Simulation summary

When Ag1 In8 Li2 [P4/mmm, tetragonal] is calculated with DFT-r2SCAN, the absorption of a small sphere in water (400 to 700 nm) is 7.5 μm²/μm³ and the absorption of a small sphere in water (700 to 1350 nm) is 1.7 μm²/μm³.
We ran r²SCAN+rVV10 shifted to the HSE06 gap on Rb2SrPaTe4 [P2/m] and found that its computed onset above band gap is 1.10 eV, its onset of direct absorption at 10 per μm is 3.69 eV, its direct absorption at 589 nm is 0.18 per μm and its efficiency of an ideal solar cell 0.5 μm thick by direct absorption is 7.9 %.
We ran DFT-r2SCAN on Zr2RuAu [P4/mmm] and found that its bulk modulus is 162 GPa.
When H10 Mg3 Sr2 [C2/m, monoclinic] is calculated with DFT-r2SCAN, the distance to the next valence band is 0.18 eV.